Simulation summary

HSE06 gives Sb_Ge in Cu2GeSSe2 in No. 8 (substitution level 1/5) a N(E) within ~0.4 eV of EF of 0.227 states/eV per atom.
HSEsol predicts that the (010) surface plane of InAlBP3 in No. 44 (7.4 Å thin film) has a computed minimum direct band gap of 1.200 eV.
PET-MAD-S 1.6 (machine-learned potential) predicts that Nb2Pt2Ag3Pd5 in No. 8 has a bulk elastic modulus of 155 GPa.
HSE06 predicts that Sr2SeH2 in No. 12 has a computed VBM–CBM gap of 3.10 eV.